Calculated properties

| compound | case | functional | remark | interlayer spacing between cation layers 7 and 8 (numbered from the positively polarized surface) [Å] |
|---|---|---|---|---|
| a free-standing (011) film of 8 cation layers cut from polar orthorhombic (Pca21) ZrO2 | polar axis c, with 3 × (O replaced by 2 F) on each face per 38 Å² cell | r2SCAN+rVV10 | not checked against measurements | 1.710 |
| a free-standing (011) film of 8 cation layers cut from polar orthorhombic (Pca21) Hf0.5Zr0.5O2 | polar axis c, Hf and Zr in alternate planes, with 3 × (O added as a peroxide) on each face per 37 Å² cell | r2SCAN+rVV10 | not checked against measurements | 1.645 |